According to r²SCAN+U fit to orders, Rb3FeF5 (space group P4/mmm) (transition: Néel) has a mean-field Néel temperature T_N from energy mapping of 103 K, a Curie–Weiss temperature Θ_CW from exchange parameters fitted to magnetic orderings of -106 K, a spin-wave bandwidth (total-energy mapping method) of 13 meV and a spin-wave velocity v_sw from exchange constants fitted to different magnetic orders of 6.0 km/s.

At the r²SCAN+rVV10 fit to orders level, MnOF (space group P41212) (transition: Néel) shows a mean-field Néel temperature T_N from energy mapping of 81 K, a Curie–Weiss temperature Θ_CW from exchange parameters fitted to magnetic orderings of 45 K, a spin-wave bandwidth (total-energy mapping method) of 20 meV and a spin-wave velocity v_sw from exchange constants fitted to different magnetic orders of 1.9 km/s.

According to r²SCAN+U fit to orders, MnTcO3 (space group R32) has a mean-field Néel temperature T_N from energy mapping of 678 K.

According to r²SCAN+U fit to orders, mean field, FeSbO4 (space group I41md) (transition: Néel) has a mean-field Néel temperature T_N from energy mapping of 337 K.

According to r²SCAN+U+rVV10 fit to orders, mean field, TlCoCl3 (thallium cobalt trichloride) (space group Pnma) (transition: Néel) has a mean-field Néel temperature T_N from energy mapping of 300 K.

At the r²SCAN+U fit to orders level, CoCrO(PO4) (space group C2/c) (transition: Néel) shows a mean-field Néel temperature T_N from energy mapping of 122 K, a Curie–Weiss temperature Θ_CW from exchange parameters fitted to magnetic orderings of -17 K, a spin-wave bandwidth (total-energy mapping method) of 32 meV and a spin-wave velocity v_sw from exchange constants fitted to different magnetic orders of 5.2 km/s.

At the r²SCAN+rVV10 fit to orders, mean field level, CsCrBr3 (space group Cmcm) shows a mean-field Néel temperature T_N from energy mapping of 250 K.

According to r²SCAN+U fit to orders, LiFeO2 (space group I-42d) (transition: Néel) has a mean-field Néel temperature T_N from energy mapping of 1109 K, a Curie–Weiss temperature Θ_CW from exchange parameters fitted to magnetic orderings of -1158 K, a spin-wave bandwidth (total-energy mapping method) of 115 meV and a spin-wave velocity v_sw from exchange constants fitted to different magnetic orders of 38.6 km/s.

At the r²SCAN+U fit to orders level, CsFeO2 (space group Ima2) (transition: Néel) shows a mean-field Néel temperature T_N from energy mapping of 1404 K, a Curie–Weiss temperature Θ_CW from exchange parameters fitted to magnetic orderings of -1497 K, a spin-wave bandwidth (total-energy mapping method) of 145 meV and a spin-wave velocity v_sw from exchange constants fitted to different magnetic orders of 48.4 km/s.

According to r²SCAN fit to orders, mean field, SrMnP2 (space group Amm2) (transition: Néel) has a mean-field Néel temperature T_N from energy mapping of 1658 K.

According to r²SCAN+U fit to orders, rhombohedral FeF3 (space group R-3c) (transition: Néel) has a mean-field Néel temperature T_N from energy mapping of 531 K, a Curie–Weiss temperature Θ_CW from exchange parameters fitted to magnetic orderings of -566 K, a spin-wave bandwidth (total-energy mapping method) of 55 meV and a spin-wave velocity v_sw from exchange constants fitted to different magnetic orders of 18.3 km/s. As measured, it has a Curie-Weiss temperature of -610 K (crystalline).

According to r²SCAN fit to orders, mean field, Fe2GeS4 (iron germanium sulfide) (space group I-42m) (transition: Néel) has a mean-field Néel temperature T_N from energy mapping of 979 K.

According to r²SCAN+U fit to orders, CrClF2 (space group I41/amd) (transition: Néel) has a mean-field Néel temperature T_N from energy mapping of 116 K, a Curie–Weiss temperature Θ_CW from exchange parameters fitted to magnetic orderings of -46 K, a spin-wave bandwidth (total-energy mapping method) of 26 meV and a spin-wave velocity v_sw from exchange constants fitted to different magnetic orders of 5.8 km/s.

At the r²SCAN+U+rVV10 fit to orders, mean field level, Rb3Fe4Cl12 (space group R-3) shows a mean-field Néel temperature T_N from energy mapping of 402 K.

According to r²SCAN+U fit to orders, mean field, Cr2O3 (space group R-3c) (transition: Néel) has a mean-field Néel temperature T_N from energy mapping of 295 K.

According to r²SCAN+rVV10 fit to orders, MgMnS2 (space group Imm2) (transition: Néel) has a mean-field Néel temperature T_N from energy mapping of 407 K, a Curie–Weiss temperature Θ_CW from exchange parameters fitted to magnetic orderings of -589 K, a spin-wave bandwidth (total-energy mapping method) of 44 meV and a spin-wave velocity v_sw from exchange constants fitted to different magnetic orders of 20.3 km/s.

According to r²SCAN fit to orders, mean field, BaNi2F6 (space group Fm-3m) (transition: Néel) has a mean-field Néel temperature T_N from energy mapping of 444 K.

At the r²SCAN+rVV10 fit to orders, mean field level, V2SIBr (space group P2/m) (transition: Néel) shows a mean-field Néel temperature T_N from energy mapping of 1170 K.

According to r²SCAN+U fit to orders, mean field, tetragonal perovskite potassium chromium trifluoride has a mean-field Néel temperature T_N from energy mapping of 156 K.

According to r²SCAN fit to orders, Sr2FeInO5 (space group Ima2) (transition: Néel) has a mean-field Néel temperature T_N from energy mapping of 716 K, a Curie–Weiss temperature Θ_CW from exchange parameters fitted to magnetic orderings of -729 K, a spin-wave bandwidth (total-energy mapping method) of 73 meV and a spin-wave velocity v_sw from exchange constants fitted to different magnetic orders of 32.2 km/s.

At the r²SCAN+U fit to orders level, KCoFe3O7 (space group P3) shows a mean-field Néel temperature T_N from energy mapping of 1758 K.

At the r²SCAN+U fit to orders level, NiMn2F6 (space group P42/mnm) (transition: Néel) shows a mean-field Néel temperature T_N from energy mapping of 90 K, a Curie–Weiss temperature Θ_CW from exchange parameters fitted to magnetic orderings of -73 K, a spin-wave bandwidth (total-energy mapping method) of 27 meV and a spin-wave velocity v_sw from exchange constants fitted to different magnetic orders of 2.3 km/s.

According to r²SCAN+U+rVV10 fit to orders, mean field, Rb2MnCl5 (space group P4/mmm) (transition: Néel) has a mean-field Néel temperature T_N from energy mapping of 213 K.

According to r²SCAN+U+rVV10 fit to orders, mean field, Tl4Fe3Cl12 (space group I4/mmm) has a mean-field Néel temperature T_N from energy mapping of 627 K.